When tetragonal ordered InP$_{0.5}$As$_{0.5}$ [P$\bar{4}$m2] is calculated with PBEsol+D3(BJ) (remark: doubtful: the gap is so narrow that the bands may be inverted), the reciprocal of the direction-averaged inverse hole effective mass is 0.050 mₑ.
We ran PBEsol on orthorhombic PdNiGe$_{2}$ [Pmc2$_{1}$] and found that its average volume per atom is 14 Å³/atom.
When trigonal yttrium scandate (YScO$_{3}$) [P3m1] (superlattice, 1/1 stacking) is calculated with PBEsol, the density is 5.019 g cm⁻³, the average nearest-neighbor distance ⟨d$_{NN}$⟩ is 2.150 Å, the a is 3.507 Å, the cell parameter along the c axis is 5.648 Å, the mean bond length at the Y site for 7-fold coordination is 2.313 Å and the mean bond length at the Sc site for 7-fold coordination is 2.260 Å. Measurements on YScO3 (perovskite, Pnma) find a density of 4.931 g/cm³ (from unit-cell volume).
We ran WC on ZnCdSeTe [Pmm2] (1 + 1 superlattice) and found that its electron effective mass m* is 0.06 mₑ.
We ran PBEsol on orthorhombic MnCoPt$_{3}$Ni$_{3}$ [Pmm2] (superlattice, 1/1 stacking) and found that its formation energy from the elements is -0.1 eV atom⁻¹.
When a sheet of GaSe (two layers, parallel, Se over Se) is calculated with r²SCAN+D3(BJ), the a is 3.749 Å, the average nearest-neighbor distance ⟨d$_{NN}$⟩ is 2.444 Å, the distance between the outermost atomic planes is 13.43 Å and the vertical separation of the two layer centers is 8.676 Å.
We ran SevenNet-0 (machine-learned potential) on tetragonal NiPtFe$_{2}$ [P4/mmm] (superlattice, 2/2 stacking) and found that its average volume per atom is 13 Å³/atom.
When a sheet of HfSSe (two layers, parallel, S over S) is calculated with PBE0@PBE (remark: doubtful), the E$_{vac}$ − E$_{CBM}$ is 4.4 eV.
When a 2D form of niobium disulfide (NbS$_{2}$) (parallel bilayer, S-on-Nb stacking) is calculated with PBE+D3(BJ), the a is 3.326 Å, the average nearest-neighbor distance ⟨d$_{NN}$⟩ is 2.468 Å, the distance between the outermost atomic planes is 9.075 Å and the vertical separation of the two layer centers is 5.968 Å.
When trigonal ordered Hf$_{0.5}$Ti$_{0.5}$NbCN [P3m1] (superlattice, 2/2 stacking) is calculated with r2SCAN, the density is 8.812 g cm⁻³, the average nearest-neighbor distance ⟨d$_{NN}$⟩ is 2.203 Å, the a is 3.073 Å, the cell parameter along the c axis is 21.39 Å, the mean bond length at the Ti site for 6-fold coordination is 2.192 Å and the mean bond length at the Hf site for 6-fold coordination is 2.255 Å.
When a 2D form of ordered GaTe$_{0.5}$Se$_{0.5}$ (2L, θ = 180°, Te-over-hollow registry) is calculated with LDA+SOC, the calculated E$_{gap}$ is 0.6 eV.
When tetragonal ordered AlAs$_{0.5}$P$_{0.5}$ [P$\bar{4}$m2] is calculated with HSE06@PBE, the calculated E$_{gap}$ is 2.2 eV.
When orthorhombic CoRhNi$_{2}$Cu$_{2}$ [Pmm2] (superlattice, 1/1 stacking) is calculated with PBE, the average volume per atom is 12 Å³/atom.
We ran PBE on orthorhombic CsAuO [Cmcm] and found that its calculated E$_{gap}$ is 1.6 eV.
When a 2D form of tantalum disulfide (TaS$_{2}$) (bilayer, one layer rotated by 180°, S directly above S) is calculated with optB86b-vdW, the workfunction is 6.1 eV.
We ran PBE on C1b MnCoSb and found that its a is 5.828 Å, its density is 7.905 g cm⁻³, its average nearest-neighbor distance ⟨d$_{NN}$⟩ is 2.524 Å and its mean bond length at the Sb site for 4-fold coordination is 2.524 Å. Measurements on MnCoSb (F-43m) find a = 5.87 Å (half-Heusler).
When Ti2GaC MAX phase [P63/mmc] is calculated with RPBE, the density of states N(E) averaged over approximately E$_{F}$ ± 0.4 eV is 0.373 states/eV per atom.
We ran LDA on a sheet of Bi2Te3 and found that its formation energy from the elements is -0.1 eV atom⁻¹.
When trigonal ordered Ti$_{2}$Al$_{0.5}$In$_{0.5}$N [P$\bar{3}$m1] (superlattice, 2/2 stacking) is calculated with r2SCAN, the formation energy from the elements is -1.3 eV atom⁻¹.
We ran r²SCAN+rVV10 on a 2D form of cobalt dioxide (CoO$_{2}$) (bilayer, one layer rotated by 180°, O directly above O) and found that its total magnetic moment per atom is 0.3 μB/atom.
When a sheet of InS (two layers, turned 180°, S over a hollow) is calculated with PBE+D3(BJ), the IP is 6.1 eV.
When monoclinic ZrHfTiPdSi$_{4}$ [Pm] (superlattice, 2/2 stacking) is calculated with PET-OMat-S (machine-learned potential), the formation energy from the elements is -0.6 eV atom⁻¹.
When a 2D form of platinum diselenide (PtSe$_{2}$) (2L, θ = 180°, Se aligned over a deeper Se atom) is calculated with HSE06 (remark: doubtful), the IP is 5.4 eV.
When a 2D form of ordered PtS$_{0.5}$Te$_{0.5}$ (2L, θ = 180°, S atop Pt) is calculated with RPBE, the calculated E$_{gap}$ is 0.0 eV.
When Fe4PdPtNi2 [P4/mmm] (1 + 1 superlattice) is calculated with WC, the density of states N(E) averaged over approximately E$_{F}$ ± 0.4 eV is 0.804 states/eV per atom, the near-E$_{F}$ spin polarization is -27.60 % and the maximum spin magnetic moment on a single atom is 2.761 Bohr magnetons.
When a 2D form of molybdenum ditelluride (MoTe$_{2}$) (parallel-stacked bilayer, Te on top of Te) is calculated with LDA, the IP is 5.1 eV.
When monoclinic MoReS$_{2}$TeSe [Pm] (superlattice, 2/2 stacking) is calculated with PBE+D3(BJ), the calculated E$_{gap}$ is 0.0 eV.
We ran rev-vdW-DF2 on monoclinic ordered Sn$_{0.5}$Ge$_{0.5}$S$_{0.5}$Se$_{0.5}$ [Pm] and found that its electron effective mass m* is 0.31 mₑ.
When tetragonal CsLuScCAs [P4mm] (superlattice, 2/2 stacking) is calculated with PBEsol (remark: doubtful), the electron effective mass m* is 2.06 mₑ.
We ran PBE on orthorhombic ordered In$_{0.5}$Ga$_{0.25}$Al$_{0.25}$Sb$_{0.5}$As$_{0.5}$ [Pmm2] (superlattice, 2/2 stacking) (remark: doubtful: it includes the strain energy of another functional's geometry) and found that its formation energy from the elements is -0.2 eV atom⁻¹.
We ran PET-OMat-S (machine-learned potential) on monoclinic HfZrNbNiSi$_{4}$ [Pm] (superlattice, 1/1 stacking) and found that its average volume per atom is 16 Å³/atom.
We ran LDA on a 2D form of vanadium disulfide (VS$_{2}$) (bilayer, one layer rotated by 180°, S directly above S) (remark: doubtful) and found that its workfunction is 6.3 eV.